{"compound": "Zr2Cd", "space_group": "I4/mmm", "system": "r2SCAN structure", "method": "hybrid DFT (HSE06)", "ρ₀λ product along a (constant mean free path approximation) [×10⁻¹⁶ Ω m²]": 13.1, "c-axis ρ₀λ figure of merit in the constant-mean-free-path approximation [×10⁻¹⁶ Ω m²]": 20.1, "constant-mean-free-path ρλ (harmonic mean over the three principal axes) [×10⁻¹⁶ Ω m²]": 14.8}
{"compound": "reaction Al(CH3CH(CH3)O)(CH3)2* → Al(CH3CH(CH3)O)(CH3)* + CH3* on Al-terminated Al3Ti(110)", "method": "harmonic transition-state theory on r²SCAN+rVV10//rev-vdW-DF2", "remark": "the same calculation in rev-vdW-DF2 missed its lab check on barriers; no saddle, as the path falls straight to the products; a reactant or product has no intact minimum", "log₁₀(k_−1/s⁻¹), reverse step, per site with θ = 1 for each reacting adsorbate, T = 300 °C": 11.7}
{"compound": "the gas-phase reaction GeMe2(NH2)2 → GeMe(NH2)2 + Me", "method": "PBE0-D3(BJ)", "Ge-C bond length to the leaving ligand in the reactant [Å]": 1.936, "Σ(Wiberg-Mayer bond orders) to the leaving ligand": 0.90, "inverse compliance constant of the breaking bond [N/m]": 272, "sum of Bader atomic charges over the leaving ligand in the reactant [e]": -0.38, "vertical bond dissociation energy, electronic energy only [kJ/mol]": 390}
{"compound": "uncovered (111) face of copper", "system": "O atom (bonded to C; one of 4 alike) of intact adsorbed W(CO)6, adsorption density 1.14 nm⁻²", "method": "r²SCAN+rVV10", "remark": "at best metastable, as a reacted form is lower", "length of the O–C bond [Å]": 1.14, "vertical distance above the highest heavy atom of the adsorbate-free surface [Å]": 5.2}
{"compound": "the reaction Ta(NH2)(HF)F4* → Ta(NH2)F4* + HF* on N-terminated ε-TaN(10-11)", "method": "optB88-vdW//rev-vdW-DF2", "remark": "the same calculation in rev-vdW-DF2 missed its lab check; the barrier may be far too high, as the path may not begin at the reactant's lowest pose; no saddle, as the path falls straight to the products; a reactant or product has no intact minimum", "activation energy along the proposed path, from the adsorbed reactant [eV]": 0.98}
{"compound": "perovskite SrTiO3 with 1 Ca substituting for Ti and 1 O vacancy per 4 formula units", "system": "lowest-energy configuration found, zero stress, space group Cm, pseudocubic axes with a ≤ b ≤ c", "method": "DFT (LDA)", "remark": "the same calculation in r2SCAN+rVV10 missed its lab check; the perovskite cell is partly reconstructed; the cell is polar, so this may be a frozen ferroelectric's response; omits the quantum motion that keeps real SrTiO3 non-polar", "wavenumber of the soft transverse optical phonon polarised along a [1/cm]": 149, "polar soft-mode frequency ω_SM along b [1/cm]": 128, "soft-mode frequency along the c axis [1/cm]": 196, "soft-mode dielectric strength normalised to the sum over all polar phonons (E ∥ a)": 0.15, "proportion of the ionic dielectric response along b arising from the soft phonon": 0.22, "fraction of the c-axis ionic permittivity due to the soft mode": 0.11}
{"compound": "rutile-phase TiO2 containing 1 Mg in place of Ti and 1 vacant O site per 8 formula units", "system": "most stable configuration found, (110)-oriented film coherently strained on RuO2, P1 symmetry, ideal rutile axes with a ≤ b", "method": "DFT (PBEsol)", "remark": "not checked against measurements; for one orientation of the dopants; the cell is polar, so this may be a frozen ferroelectric's response; undoped rutile TiO2 comes out much too soft; includes local shifts around the defects", "ionic polarization P_ion (nominal charges) [μC/cm²]": 22.9}
{"compound": "gaseous Ru(OMe)", "system": "name: methoxoruthenium", "method": "r²SCAN-D4//ωB97X-D3(BJ)", "remark": "not checked against measurements; not a one-electron transition, so may not be a spectrum's first strong band", "E(neutral) − E(anion) with both at the neutral equilibrium geometry [eV]": 0.82}
{"compound": "SiF2I(ads) → SiF2(ads) + I(ads) on Si-terminated tetragonal MoSi2(112)", "method": "harmonic transition-state theory on optB88-vdW//rev-vdW-DF2", "remark": "the same calculation in rev-vdW-DF2 missed its lab check on barriers; further bonds break past the saddle", "log₁₀ of the forward rate constant k_f (s⁻¹) at 200 °C": 5.2, "log₁₀ of the forward rate constant k_f (s⁻¹) at 300 °C": 6.5, "log₁₀ of the forward rate constant k_f (s⁻¹) at 400 °C": 7.3, "log₁₀(k_−1/s⁻¹), reverse step, per site with θ = 1 for each reacting adsorbate, T = 300 °C": 4.4}
{"compound": "gas-phase dissociation Ni(CO)3(SMe2) → Ni(CO)3 + Me2S", "method": "B2GP-PLYP-D3(BJ)//ωB97X-D3(BJ)", "remark": "not checked against measurements", "bond strength (BDE, 0 K) [eV]": 1.33}
{"compound": "rutile SnO2", "space_group": "P4_2/mnm", "system": "O self-interstitial (O_i), charge +1, spin 1/2, about C1 symmetry, nucleus: Sn with 6 O at 1.96 to 2.10 Å, 2.09 Å from the atom with the most spin", "method": "PBEsol on HSE06 geometries", "integrated spin magnetization in the atom's Voronoi volume [electrons]": 0.001}
{"compound": "gas-phase reaction HfEt2 → HfEt + Et", "method": "ωB97M-V//PBE0-D3(BJ)", "remark": "not checked against measurements", "ΔH_diss(298 K) of the bond [kJ/mol]": 272.2, "free energy change ΔG for the reaction at 298 K, 1 bar [kJ/mol]": 221, "free energy change ΔG for the reaction at 500 K, 1 bar [kJ/mol]": 185, "free energy change ΔG for the reaction at 700 K, 1 bar [kJ/mol]": 149}
{"compound": "180° domain wall of (110) orientation in Hf0.5Zr0.5O2 in its polar orthorhombic Pca2_1 structure", "system": "with the tetragonal pattern reversed and the polar layers in register, cations ordered in planes that alternate along a", "method": "r²SCAN+rVV10", "remark": "not checked against measurements", "domain wall energy [mJ/m²]": 146.1, "E_b for moving the whole wall by one step via oxygen crossing the cation plane [mJ/m²]": 63.9, "change in polarisation across the wall, with O crossing the cation plane [μC/cm²]": 134.2, "interfacial expansion normal to the DW [pm]": -7}
{"compound": "c-Si", "system": "Re interstitial defect (Re_i), charge 0, spin 1/2, about D2 symmetry, nucleus: Si with 4 Si at 2.35 to 2.36 Å, 5.95 Å from the atom with the most spin, mean of 4 alike", "method": "hybrid DFT (HSE06)", "remark": "sensitive to the k-mesh; the isotropic part lacks core polarization", "isotropic hyperfine interaction with the ²⁹Si nucleus [MHz]": -14.3, "anisotropic ²⁹Si hyperfine constant b (A∥ = a + 2b) [MHz]": -0.79}
{"compound": "alpha-quartz SiO2", "space_group": "P3_221", "system": "Sn-H pair (Sn_Si–H_i), charge 0, spin 1/2, about C1 symmetry, nucleus: Sn with 3 O at 1.94 to 2.01 Å, part of the defect and with the most spin", "method": "PBEsol on HSE06 geometries", "remark": "the isotropic part lacks core polarization", "¹¹⁹Sn isotropic hyperfine parameter [MHz]": -13944, "axial component b of the tin-119 hyperfine tensor (A∥ = A_iso + 2b) [MHz]": -226}
{"compound": "zinc-blende Si0.5Ge0.5", "space_group": "F-43m", "system": "B-vacancy pair (B_Si–V_Ge), atomically ordered alloy, net magnetization 1 μB/cell (q = 0), 0 μB/cell (q = -1)", "method": "HISS", "remark": "the same atoms are lower as another defect; the spin is unsure", "mass-weighted structural difference ΔQ = (Σ m_i ΔR_i²)^½ between charge states 0 and -1 [amu^½ Å]": 5.43, "maximum ionic displacement between the 0 and -1 charge states [Å]": 0.50}